formula, symmetry, case, functional, remark, result
CaHfO3, R-3, -, DFT-PBEsol, -, calculated direct band gap 5.091 eV
tetragonal MgSc2Fe intermetallic, #123, -, TM, doubtful, mean Fermi velocity ⟨v_F⟩ 3.271 10⁵ m/s
rhombohedral SnCdO3, -, +1.2% uniaxial strain along [1-100], r²SCAN+D3(BJ)-ATM, -, cell volume per atom 13 A^3/atom
monoclinic Al2In3As2Sb3, #8, +2% biaxial strain in the (001) plane, AK13, -, calculated energy gap 0.9 eV
tetragonal Fe2Co4AlZn intermetallic, #129, -, DFT (r2SCAN), -, theoretical density 8.045 g/cc; average nearest-neighbor distance 2.443 Å; lattice parameter along the a axis 4.010 Å; cell parameter along the c axis 11.29 Å; mean Zn-site bond distance (CN = 8) 2.457 Å
orthorhombic PbSi5Ge6, #21, -, DFT (r2SCAN), -, cell volume per atom 23 A^3/atom
orthorhombic C5H3I2N, #42, at 1 GPa, HSE06+BSE, -, binding energy E_bind of the lowest momentum-direct exciton 1.129 eV; first bright exciton energy E_X 3.279 eV; 589 nm refractive index with excitonic contributions included 2.198
orthorhombic Ir7Pt intermetallic, #42, -, GFN1-xTB (tight binding), without LO-TO splitting, top zone-centre optical mode 134 cm-1
Cs3NbO4, Imm2, -0.75% biaxial strain in the (001) plane, DFT-PBEsol, -, effective mass of electrons 0.53 m_e
cubic Ti2PbGeO6, #225, at 8 GPa, SevenNet-0 (machine-learned potential), -, cell volume per atom 12 A^3/atom
cubic Ru2FeAl intermetallic, #225, -, TM, not the ground state, DOS within ~0.2 eV of E_F 0.654 states/eV per atom; mean Fermi velocity ⟨v_F⟩ 3.224 10⁵ m/s; near-E_F spin polarization 72.66 %; largest on-site spin moment 2.675 μ_B
Gd4PtHg2Ga, Pmmm, -1.5% uniaxial strain along [010], DFT (r2SCAN), -, DOS within ~0.2 eV of E_F 0.740 states/eV per atom; near-E_F spin polarization 22.00 %; largest on-site spin moment 7.217 μ_B; energy relative to the unstrained structure 0.517 meV/atom; σ_uniaxial (tensile > 0) -0.528 GPa